1. hafnium dioxide, O primary knock-on atom (PKA), monoclinic baddeleyite structure, axes a < b < c, β = 99°, bonded to 4 Hf, 192-atom cell at 0 K, kicked along [1 0.07 0.37], 61° from pointing at a bonded neighbour, on a line that passes 0.9 Å from the O atom 2.8 Å ahead, one trajectory after a recoil of 27.1 eV: r2SCAN molecular dynamics potential energy over the perfect crystal's (at 2.49 fs) 1.02 eV, potential energy over the perfect crystal's (at 3.74 fs) 2.12 eV, potential energy over the perfect crystal's (at 5.64 fs) 4.37 eV, potential energy over the perfect crystal's (at 8.29 fs) 8.36 eV, potential energy over the perfect crystal's (at 12.77 fs) 12.67 eV, potential energy over the perfect crystal's (at 19.17 fs) 20.52 eV